DFT results

amorphous Nb0.6Al0.4O2.1 on GaN by r2SCAN with hybrid band edges (remark: a learned potential made the glass; this method failed a lab check: barrier for electrons) => conduction band discontinuity (Nb0.6Al0.4O2.1 minus GaN) 1.201 eV
hexagonal Ti2InN (0001) on cubic BAs (110) by r2SCAN+rVV10 with HSE06 band edges (remark: this method failed a lab check: a barrier's change between two metals on one substrate) => electron Schottky barrier 1.12 eV, hole Schottky barrier 0.64 eV
Fd-3m TiW(100) [bcc (100)] on P4/nmm BaZrN2(001) by r2SCAN+rVV10 with HSE06 band edges (remark: this method failed a lab check: a barrier's change between two metals on one substrate) => electron Schottky barrier -0.05 eV, hole Schottky barrier 2.03 eV
hexagonal Zr (0001) on orthorhombic Sr2PdO3 (001) by r2SCAN+rVV10 with HSE06 band edges (remark: this method failed a lab check: a barrier's change between two metals on one substrate) => electron Schottky barrier 0.81 eV, hole Schottky barrier 1.22 eV
ScCu/4H-SiC (000-1) Schottky contact by r2SCAN with HSE06 band edges (remark: this method failed its lab check) => electron Schottky barrier 1.59 eV, hole Schottky barrier 1.54 eV
ZrC/N-terminated diamond (001) Schottky contact by r2SCAN with HSE06 band edges (remark: this method failed its lab check) => electron Schottky barrier 3.30 eV, hole Schottky barrier 2.00 eV
1L-HfSe2 on a NiSi2 (110) electrode by r2SCAN+rVV10 with HSE06 band edges (remark: this method failed a lab check: a barrier's change between two contacts, against spectra) => electron Schottky barrier 0.295 eV, hole Schottky barrier 0.841 eV
TiN(111) contact to 4H-SiC(0001) with interstitial H at the interface, 3.05×10¹⁴ per cm² by HSE06 (remark: the cell has a built-in field; an idealized interface; the same calculation in r2SCAN failed its lab check on Si and Ge) => n-type Schottky barrier height 1.39 eV, p-type Schottky barrier height 1.74 eV
Al3Sc(111) on MgO(001) (rock salt structure) by r2SCAN+rVV10 with HSE06 band edges => electron Schottky barrier 2.98 eV
Nb3Ga/ZnS (110) Schottky contact by r2SCAN with HSE06 band edges (remark: this method failed its lab check) => electron Schottky barrier 1.43 eV, hole Schottky barrier 1.93 eV
Ir (111) bonded to GaN (11−20) (wurtzite structure) by r2SCAN+rVV10 with HSE06 band edges => electron Schottky barrier 1.51 eV [lab value: Ir on GaN: Schottky barrier for electrons = 1.12 eV]
tetragonal ZrH2 (101) on cubic YN (100) by r2SCAN+rVV10 with HSE06 band edges (remark: this method failed a lab check: a barrier's change between two metals on one substrate) => electron Schottky barrier -0.27 eV, hole Schottky barrier 1.33 eV
Hf(0001) on LaScO3(001) (orthorhombic perovskite structure) by r2SCAN+rVV10 with HSE06 band edges => electron Schottky barrier 1.46 eV
Cmcm Pd3Te2(010) on Pm-3m BaSnO3(110) by r2SCAN+rVV10 with HSE06 band edges (remark: this method failed a lab check: a barrier's change between two metals on one substrate) => electron Schottky barrier -0.05 eV, hole Schottky barrier 2.64 eV
P21/c MoO2(10-1) on Pnna SnWO4(010) by r2SCAN+rVV10 with HSE06 band edges (remark: this method failed a lab check: a barrier's change between two metals on one substrate) => electron Schottky barrier 0.37 eV, hole Schottky barrier 1.41 eV
GdSi on Si(001), with segregated Ba by r2SCAN with HSE06 band edges (remark: this method failed its lab check; 4f levels left out) => electron Schottky barrier 0.29 eV, hole Schottky barrier 0.83 eV
hexagonal MoC (11-20) on pyroxene-type BiGaO3 (001) by r2SCAN+rVV10 with HSE06 band edges (remark: this method failed a lab check: a barrier's change between two metals on one substrate) => electron Schottky barrier 0.77 eV, hole Schottky barrier 2.17 eV
cubic SrMg (110) on tetragonal ZnGeAs2 (101) by r2SCAN+rVV10 with HSE06 band edges (remark: this method failed a lab check: a barrier's change between two metals on one substrate) => electron Schottky barrier 0.35 eV, hole Schottky barrier 0.68 eV
Y5Si3/Si (111) Schottky contact, with Li segregated at the interface by r2SCAN with HSE06 band edges (remark: this method failed its lab check) => electron Schottky barrier 0.18 eV, hole Schottky barrier 0.93 eV
ZrRu2/diamond (001) Schottky contact by r2SCAN with HSE06 band edges (remark: this method failed its lab check) => electron Schottky barrier 3.76 eV, hole Schottky barrier 1.53 eV
WC/InGaP2 (110) Schottky contact by r2SCAN with HSE06 band edges (remark: this method failed a lab check: a barrier's change between two contacts on one III–V crystal; this method failed a lab check: a barrier's change between two nitrides or other such compounds on Si or Ge) => electron Schottky barrier 0.73 eV, hole Schottky barrier 1.00 eV
SrSi on Si(110), with segregated Cl by r2SCAN with HSE06 band edges (remark: this method failed its lab check) => electron Schottky barrier 0.47 eV, hole Schottky barrier 0.65 eV
P63/mmc Dy(10-10) on C2/c YNbO4(010) by r2SCAN+rVV10 with HSE06 band edges (remark: this method failed a lab check: a barrier's change between two metals on one substrate; 4f levels left out) => electron Schottky barrier 0.52 eV, hole Schottky barrier 4.66 eV
P-31m Ta2N(0001) on Fm-3m LaN(100) by r2SCAN+rVV10 with HSE06 band edges (remark: this method failed a lab check: a barrier's change between two metals on one substrate) => electron Schottky barrier -0.64 eV, hole Schottky barrier 1.28 eV
amorphous Zn0.8Tm0.2O0.94N0.1 on GaN by r2SCAN with hybrid band edges (remark: a learned potential made the glass; this method failed a lab check: barrier for electrons; 4f levels left out) => conduction band discontinuity (Zn0.8Tm0.2O0.94N0.1 minus GaN) -0.252 eV
Li (110) bonded to LaScO3 (100) (orthorhombic perovskite structure) by r2SCAN+rVV10 with HSE06 band edges => electron Schottky barrier 1.21 eV
CrSi on F-terminated diamond(111) by r2SCAN with HSE06 band edges (remark: this method failed its lab check) => electron Schottky barrier 0.38 eV, hole Schottky barrier 4.91 eV
monolayer WSSe (Se side down) on CoSi2(111) by r2SCAN+rVV10 with HSE06 band edges (remark: this method failed a lab check: a barrier's change between two contacts, against spectra) => electron Schottky barrier 1.665 eV, hole Schottky barrier 0.265 eV
tetragonal Ta2Si (101) on tetragonal Ba2OTe (001) by r2SCAN+rVV10 with HSE06 band edges (remark: this method failed a lab check: a barrier's change between two metals on one substrate) => electron Schottky barrier 0.49 eV, hole Schottky barrier 1.92 eV
Ta3B4/O-terminated diamond (111) Schottky contact by r2SCAN with HSE06 band edges (remark: this method failed its lab check) => electron Schottky barrier 3.58 eV, hole Schottky barrier 1.72 eV
4H-SiC–a-Al0.5La0.5O1.29N0.14 interface by r2SCAN with hybrid band edges (remark: a learned potential made the glass; this method failed a lab check: barrier for electrons) => conduction band discontinuity (Al0.5La0.5O1.29N0.14 minus 4H-SiC) 0.627 eV
HfGe2/α-Ga2O3 (0001) Schottky contact by r2SCAN with HSE06 band edges (remark: this method failed its lab check) => electron Schottky barrier -0.13 eV, hole Schottky barrier 4.75 eV